First-principles data

When the orthorhombic DyNi4Si (221) surface in Cmmm, #65 (NSP calculation) is calculated with r²SCAN, the vacuum work function is 3.94 eV.